distorted cubic TaN(100), bare, inhibitor layer of bis(dimethylamino)dimethylsilane (bound by SiMe2(NMe2)2 → SiC4H12N* + C2H6N*), A = 1.54 nm² per cell by r²SCAN+rVV10 (remark: this method missed its lab check on layers' densities and losses; its electronic state is in doubt) => number of molecules per unit area at saturation (until sites run out or further molecules gain over 0.7 eV less than the first) 1.3 molecules per nm²
Cu2O(100) with 5.6 bridging OH per nm² (a model of copper's native oxide), carrying the product of Mo(cht)(CO)3 → Mo(cht)(CO)2* + CO, reaction Mo(cht)(CO)2* + H2 → MoH(CO)2(cht·H)*, supercell area 1.43 nm², p_gas = 10 Pa by transition-state theory on r²SCAN+rVV10 (remark: not checked against measurements; the product can fall back, so it assumes a further step that takes 1 s; the reference surface relaxed to a lower form; with estimated vibrations) => log10(r_net / s⁻¹) per site at 150 °C, competing reactions neglected -16.6, log10(r_net / s⁻¹) per site at 250 °C, competing reactions neglected -15.4, log10(r_net / s⁻¹) per site at 350 °C, competing reactions neglected -14.6, log10(r_net / s⁻¹) per site at 450 °C, competing reactions neglected -14.0
amorphous HfO2 with 6.7 OH/nm², reaction [C3H7O]* + HfCl4 → Cl* + [C3H7O]HfCl3 at a full inhibitor layer of isopropanol (bound by iPrOH + OH* → C3H7O* + H2O; 5.0 per nm²), A = 1.19 nm² per cell by r²SCAN+rVV10 (remark: not checked against measurements; one patch of a glass that a learned potential made; other bonds change too) => energy of the adsorbed products relative to the separated reactants -0.60 eV, reaction energy from the separated reactants to the separated products 0.14 eV
bare molybdenum(110), MoCl5 adsorbed on a full inhibitor layer of pinacolborane (bound by HBpin → BC6H12O2* + ½ H2; 2.6 per nm²), A = 1.54 nm² per cell by transition-state theory on optB88-vdW//r²SCAN+rVV10 (remark: not checked against measurements; each molecule is taken to wait as the bound ion; the adsorbed precursor is ionized, so this holds only at about one per cell; with estimated vibrations) => lg(k_des/s⁻¹), molecular desorption, T = 250 °C -2.3, lg(k_des/s⁻¹), molecular desorption, T = 400 °C 2.0, lg(k_des/s⁻¹), molecular desorption, T = 550 °C 4.7
bare tungsten(110), reaction MoO2(acac)2 → C10H13MoO6* + H* (by C-H scission; MoO2(acac)2 = bis(acetylacetonato)dioxomolybdenum) at a full inhibitor layer of (dimethylamino)trimethylsilane (bound by SiMe3(NMe2) → SiC5H14N* + ½ H2; 2.0 per nm²), less one molecule per cell,, A = 1.48 nm² per cell by r²SCAN+rVV10 (remark: not checked against measurements) => ETS relative to the separated reactants -5.33 eV, activation barrier relative to the adsorbed state 0.27 eV, ΔETS = ETS(with inhibitor) − ETS(without inhibitor), best site on each surface 0.98 eV, energy of the adsorbed products relative to the separated reactants -6.30 eV
clean (100) surface of TiN, reaction HfCl4 → HfCl3* + Cl* at a full inhibitor layer of pyridine (bound by pyridine → C5H4N* + ½ H2; 4.5 per nm²), supercell area 1.78 nm², p_gas = 10 Pa by transition-state theory on optB88-vdW//r²SCAN+rVV10 (remark: not checked against measurements; from a constrained structure, not a true saddle; other bonds change too; the inhibitors move aside, over an unknown barrier; the top may be a constrained point on the way into the layer; the top may be too high; with estimated vibrations) => decadic logarithm of the rate coefficient in s⁻¹ for reaction out of the adsorbed state at 250 °C -6.2, log10 of the rate constant of the reverse reaction in s⁻¹ at 250 °C 0.9, log10 of the site-normalised forward rate (s⁻¹) at 250 °C, reverse step neglected -14.7
amorphous MoO3, OH coverage 4.1 nm⁻² (native MoOx model), reaction Ru(tmm)(CO)3 → Ru(tmm)(CO)2* + CO (Ru(tmm)(CO)3 = tricarbonyl(trimethylenemethane)ruthenium) at a full inhibitor layer of butanethiol (bound by BuSH + OH* → C4H9S* + H2O; 4.1 per nm²), less one molecule per cell,, A = 1.46 nm² per cell by HSE06-D3(BJ)//r²SCAN+rVV10 (remark: not checked against measurements; one patch of a glass that a learned potential made) => energy of the adsorbed products relative to the separated reactants 1.18 eV, reaction energy from the separated reactants to the separated products 1.40 eV
bare ruthenium(0001), reaction C5H14NSi* → CH2* + C4H12NSi* at a full inhibitor layer of (dimethylamino)trimethylsilane (bound by SiMe3(NMe2) → SiC5H14N* + ½ H2; 1.9 per nm²), A = 1.57 nm² per cell by optB88-vdW//r²SCAN+rVV10 (remark: r2SCAN+rVV10 missed its lab check on layers' densities and losses; the products may lie far above their lowest places) => ΔE_rxn to the adsorbed products -0.07 eV